Calculations on a film, in (001) orientation, of HfZr$_2$Rh$_3$ (slab thickness of about 15 Å, surface indexed in the ordered cell) with OFR2 yield a workfunction of 3.9 eV. Calculations on YCoSb$_2$ (100) (P4/nmm, No. 129) (t$_{film}$ = 8.5 Å) with PBEsol+SOC yield a workfunction of 4.0 eV.